DFT results

Formula & Symmetry & Functional & Result \\
\hline
Bi1 Sn1 Sr1 & #8 & r²SCAN+rVV10 & density of states at the Fermi level 0.23 per eV per atom \\
Al2 Pt3 & #139 & r2SCAN & ρλ figure of merit along the worst transport axis 15.6 ×10⁻¹⁶ Ω m² \\